DFT results

When an As dangling bond (one As, one Ga, one In back-bond) with O replacing the As, near the Al2O3/As-terminated In0.5Ga0.5As(001) interface (1.3 Å from interface 2 on the In0.5Ga0.5As side, bottom As-terminated In0.5Ga0.5As(001) surface in contact with Al2O3) is calculated with r²SCAN (remark: one site in one model; the defect moves or rebonds away from this site; not checked against measurements), the passivation reaction energy (negative if exothermic) exchanging atoms with O2 molecules and grey As (Fermi level at mid-gap of In0.5Ga0.5As) is -1.19 eV. We ran r²SCAN on a Cl atom occupying a P lattice site in GaP (μ_tot(q = +1) = 1 μB, μ_tot(q = 0) = 0 μB) (remark: one charge is never the lowest (negative U); one vibration describes it poorly; from an extrapolated curve; such barriers missed their lab check, and real ones can be far lower) and found that its E_b,p (classical, CC diagram, q = 0 before capture) is 0.01 eV. We ran HSE06 on Tc on Ga's site in β-Ga2O3 (C2/m) (charge +1, spin 3/2, on the Ga site with 6 O at a mean 2.00 Å, about Cs symmetry, nucleus: Tc with 6 O at 1.97 to 2.05 Å, part of the defect and with the most spin) (remark: transition-metal guests' couplings missed their lab check; the orbital term is left out, and may be large) and found that its ⁹⁹Tc HFC tensor principal component closest to zero is -327 MHz, its ⁹⁹Tc HFC tensor principal component (intermediate in magnitude) is -337 MHz, its ⁹⁹Tc hyperfine A-tensor eigenvalue with the largest absolute value is -343 MHz and its core-polarisation contribution to the ⁹⁹Tc Fermi contact term is -79.6 MHz. When H2O(ads) → OH(ads) + H(ads) on chd-precovered (1.9 nm⁻²) Ru(0001) (1.59 nm² cell, chd: 1,3-cyclohexadiene) is calculated with rev-vdW-DF2 (remark: this method missed its lab check on clean surfaces' barriers; the clean surface's cell may differ in width), the ΔΔE_TS (covered − clean, each vs. gas phase) is -0.11 eV. We ran HSE06-D3(BJ)//r2SCAN+rVV10 on the reaction O-BCl2* + H2O2 → O-BCl(OOH)* + HCl (co-reactant's ligand exchange; following O-H* + BCl3 → O-BCl2* + HCl; the grafted B is bonded to one O of the surface) on α-cristobalite SiO2(101) slab with 4.9 single Si–OH groups per square nanometer of surface (1.63 nm² supercell) and found that its E_LUMO of the reacted slab vs. vacuum (any gas-phase product removed) is -1.58 eV. We ran HSE06 on a defect pair of a N atom occupying an O lattice site and a Ti atom occupying an In lattice site in bixbyite In2O3 (lowest formation energy configuration for each q) (remark: an unsure charge correction; not checked against measurements) and found that its rate of change with pressure of E_T − E_V for the (+3/+2) level is -40 meV/GPa and its pressure coefficient of E_C − ε(+3/+2) is 77 meV/GPa. We ran r²SCAN on near-interfacial V_O defect with one H atom added, a-Al2O3 on a-SiO2 (0.5 Å from interface 1 on the amorphous SiO2 side) (remark: one site in one model; this method missed its lab check) and found that its silicon-hydrogen bond length, charge state +1 is 1.453 Å, its harmonic wavenumber of the Si-H stretching vibration for charge state +1 is 2394 cm-1, its anharmonic Si-H stretch wavenumber, charge state +1 is 2334 cm-1, its harmonic Si–²H stretching frequency, charge state +1 is 1722 cm-1 and its anharmonic Si-D LVM wavenumber, q = +1 is 1691 cm-1. When Ni(CH2CHCH2)Cp adsorbed on Si-terminated NiSi2(111) precovered with 15.6 Ni per nm² (surface cell area 1.15 nm²) is calculated with r2SCAN+rVV10//rev-vdW-DF2 (remark: the same calculation in rev-vdW-DF2 missed its lab check on clean surfaces), the energy of formation relative to gaseous CpNi(C3H5) is -2.82 eV. When a Rh atom occupying a Zn lattice site in MgSe2Zn (P-4m2) (atomically ordered alloy) is calculated with HSE06, the maximum stable charge state is 1 e and the minimum stable charge state is -1 e. We ran r²SCAN on Y-doped InAs (F-43m, 2.8×10²⁰ cm⁻³, 1.56% of In sites substituted) (neutral impurity centers of point symmetry -43m, periodically repeated, lattice vectors from the r2SCAN+rVV10 pristine crystal) (remark: not checked against measurements) and found that its average Y nearest-neighbor distance is 2.747 Å, its Y off-center displacement is 0.00 Å and its average bond length of the replaced host atom before doping is 2.634 Å. We ran r2SCAN+rVV10 on RuO4 on θ-TaN(0001) capped by one full layer of NH standing in for the next N layer (1.12 intact molecules per nm²) (remark: an idealized termination; a bond of the surface opens) and found that its deformation energy of the substrate is 4.14 eV, its energy cost of distorting the adsorbate from its free geometry to its adsorbed geometry is 4.06 eV, its E_int between the deformed adsorbate and surface is -11.45 eV, its E_ads,nl (nonlocal dispersion part of the adsorption energy) is -0.10 eV, its ΔZPVE upon adsorption is -0.01 eV and its highest harmonic vibrational frequency of the adsorbate is 959 cm-1. When an O atom (bonded to 3 Ga and 1 Zn; 2.69 Å from the defect) at an O vacancy (charge 0; the missing O was bonded to 2 Ga and 1 Zn; nearest metals Ga at 1.4 Å, Ga at 1.5 Å, Zn at 2.1 Å, Zn at 3.1 Å and Ga at 3.1 Å) in amorphous Ga-Zn mixed oxide with a molar Ga-to-Zn ratio of 2:1 is calculated with r²SCAN (remark: such values missed their lab check; a learned potential made the glass), the nuclear quadrupole coupling constant C_Q of ¹⁷O is 3.18 MHz and the EFG asymmetry parameter η is 0.69.